Q: What does r2SCAN+rVV10//rev-vdW-DF2 give for the reaction SiHI3* → SiI3* + H* on Si-terminated NbSi2(10-12) (remark: the same calculation in rev-vdW-DF2 missed its lab check; an adsorbate has partly split; the path may rise further; only an estimate, as no saddle converged)?
A: The forward barrier E_a,fwd, referenced to the adsorbed reactant is 0.37 eV.

Q: What does optB88-vdW//rev-vdW-DF2 give for CHOH(a) → CH(a) + OH(a) on the nickel (111) surface (remark: the same calculation in rev-vdW-DF2 missed its lab check)?
A: The forward barrier E_a,fwd, referenced to the adsorbed reactant is 0.61 eV.

Task: estimate the r2SCAN+rVV10//rev-vdW-DF2 result for SiF2(ads) → SiF(ads) + F(ads) on Si-terminated CoSi2(111) (remark: the same calculation in rev-vdW-DF2 missed its lab check).
Answer: forward barrier E_a,fwd, referenced to the adsorbed reactant 1.12 eV and transition-state energy relative to the gas-phase reactant -1.45 eV

Q: What does r2SCAN+rVV10//rev-vdW-DF2 give for the reaction CH3C(C)CHC(C)CH3* → CH3C(C)CHC(C)CH2* + H* on Ru(0001) precovered with 3.9 O per nm² (1.02 nm² cell) (remark: the same calculation in rev-vdW-DF2 missed its lab check on clean surfaces' barriers; the layer rearranges into a higher form than its reference, and a lower one may exist)?
A: The forward barrier E_a,fwd, referenced to the adsorbed reactant is 1.09 eV, the reverse barrier referenced to the products adsorbed separately is 0.64 eV and the TS energy shift, covered minus clean surface, gas-referenced is 0.90 eV.

Q: What does RPBE//rev-vdW-DF2 give for the reaction CH3C(CH3)OH* → CH3C(CH3)O* + H* on Co(0001)?
A: The forward barrier E_a,fwd, referenced to the adsorbed reactant is 0.77 eV.

Q: What does rev-vdW-DF2 give for MoO2Cl2(ads) → MoOCl2(ads) + O(ads) on Si-terminated Mo5Si3(110) (remark: this method missed its lab check; the saddle has no imaginary mode on a rigid slab; the barrier may be too low, as DFT didn't follow the whole path; it probably has a faster way to split)?
A: The forward barrier E_a,fwd, referenced to the adsorbed reactant is 0.25 eV and the transition-state energy relative to the gas-phase reactant is -2.41 eV.

Q: What does r2SCAN+rVV10//rev-vdW-DF2 give for the fragmentation of Cu(111)-bound SiH2OC(CF3)(CHC(CF3)(O)) into SiH2 and hexafluoroacetylacetonate (hfac) adsorbates (hfac: hexafluoroacetylacetonate) (remark: the same calculation in rev-vdW-DF2 missed its lab check)?
A: The forward barrier E_a,fwd, referenced to the adsorbed reactant is 0.57 eV.

Q: What does rev-vdW-DF2 give for the reaction cyclo[C(CH3)CH2CH2CH2CH2]* → cyclo[C(CH3)CH2CH2CH2CH]* + H* on Rh(111) (remark: this method missed its lab check)?
A: The forward barrier E_a,fwd, referenced to the adsorbed reactant is 0.22 eV.

Task: estimate the r2SCAN+rVV10//rev-vdW-DF2 result for the reaction CH2CH* → C2H2* + H* on Ir(111) (remark: the same calculation in rev-vdW-DF2 missed its lab check).
Answer: forward barrier E_a,fwd, referenced to the adsorbed reactant 0.21 eV

Task: estimate the optB88-vdW//rev-vdW-DF2 result for the elementary step TiNI2* → TiNI* + I* at the N/Ti-terminated (100) surface of TiN (remark: the same calculation in rev-vdW-DF2 missed its lab check; the saddle has no imaginary mode on a rigid slab).
Answer: forward barrier E_a,fwd, referenced to the adsorbed reactant 1.29 eV

Q: What does rev-vdW-DF2 give for SiH2OCH(CH3)2(a) → CH3CH(CH3)O(a) + SiH2(a) on the Si-terminated (111) surface of TiSi2 with the C54 structure (remark: this method missed its lab check)?
A: The forward barrier E_a,fwd, referenced to the adsorbed reactant is 0.34 eV.

Q: What does rev-vdW-DF2 give for the reaction Al(Me-amd)(C2H5)* → Al(Me-amd)* + C2H5* on Al-terminated RuAl(100) (Me-amd: N,N'-dimethylacetamidinate) (remark: this method missed its lab check)?
A: The forward barrier E_a,fwd, referenced to the adsorbed reactant is 1.12 eV.

Task: estimate the optB88-vdW//rev-vdW-DF2 result for the reaction Mo(CH3C(CH2)(CH3)N)* → Mo* + CH3C(CH2)(CH3)N* on Mo/N-terminated β-Mo2N(001) (remark: the same calculation in rev-vdW-DF2 missed its lab check; the barrier may be too low, as DFT didn't follow the whole path).
Answer: forward barrier E_a,fwd, referenced to the adsorbed reactant 0.96 eV

Task: estimate the RPBE//rev-vdW-DF2 result for the reaction cyclo[CH(SiCl3)CHCHCHCH]* → cyclo[CH(SiCl2)CHCHCHCH]* + Cl* on Si-terminated NiSi2(111).
Answer: forward barrier E_a,fwd, referenced to the adsorbed reactant 1.68 eV and transition-state energy relative to the gas-phase reactant 1.50 eV

Q: What does r2SCAN+rVV10//rev-vdW-DF2 give for the surface reaction SiIN(CH3)2(a) → N(CH3)2(a) + SiI(a) on ZrSi2(021) terminated by Si (cell with c < a < b) (remark: the same calculation in rev-vdW-DF2 missed its lab check)?
A: The forward barrier E_a,fwd, referenced to the adsorbed reactant is 0.50 eV.

Task: estimate the r2SCAN+rVV10//rev-vdW-DF2 result for the dissociation step *Al(C2H5)Br → *AlBr + *C2H5 on the (111) facet of Al3Sc terminated by both Al and Sc (remark: the same calculation in rev-vdW-DF2 missed its lab check).
Answer: forward barrier E_a,fwd, referenced to the adsorbed reactant 1.06 eV

Task: estimate the rev-vdW-DF2 result for *CHC → *C2 + *H over Mo(111) (remark: this method missed its lab check).
Answer: forward barrier E_a,fwd, referenced to the adsorbed reactant 0.45 eV

Q: What does rev-vdW-DF2 give for Al/Ni-terminated NiAl(110): Al(Me-amd)(C2H5)* -> Al(C2H5)* + Me-amd* (Me-amd: N,N'-dimethylacetamidinate) (remark: this method missed its lab check; DFT didn't follow the whole path)?
A: The forward barrier E_a,fwd, referenced to the adsorbed reactant is 0.58 eV.

Q: What does RPBE//rev-vdW-DF2 give for SiHI(ads) → SiI(ads) + H(ads) on Si-terminated Mo3Si(110) (remark: the top lies below the separated reactants or products)?
A: The forward barrier E_a,fwd, referenced to the adsorbed reactant is 0.03 eV.

Q: What does RPBE//rev-vdW-DF2 give for *CF3 → *CF2 + *F over W(110) (remark: further bonds break past the saddle; the top lies below the separated reactants or products)?
A: The forward barrier E_a,fwd, referenced to the adsorbed reactant is -0.02 eV.

Q: What does RPBE//rev-vdW-DF2 give for IrH(PF3)3 dissociation into IrH(PF3)2 and PF3 on the Si-terminated (011) surface of IrSi (lattice axes b < a < c)?
A: The forward barrier E_a,fwd, referenced to the adsorbed reactant is 0.82 eV.

Q: What does optB88-vdW//rev-vdW-DF2 give for dissociation of adsorbed C2H6 into 2 adsorbed CH3 on the Al/Ir-terminated IrAl(110) surface (remark: the same calculation in rev-vdW-DF2 missed its lab check)?
A: The forward barrier E_a,fwd, referenced to the adsorbed reactant is 2.92 eV and the transition-state energy relative to the gas-phase reactant is 2.64 eV.

Task: estimate the r2SCAN+rVV10//rev-vdW-DF2 result for the reaction CH* → C* + H* on Ru/Si-terminated CsCl-type RuSi(110) (remark: the same calculation in rev-vdW-DF2 missed its lab check; the surface itself rearranges).
Answer: forward barrier E_a,fwd, referenced to the adsorbed reactant 1.17 eV

Q: What does rev-vdW-DF2 give for the reaction RhCl(PF3)* → Rh(PF3)* + Cl* on Si-terminated MnP-type RhSi(011) (axes b < a < c) (remark: this method missed its lab check)?
A: The forward barrier E_a,fwd, referenced to the adsorbed reactant is 0.34 eV.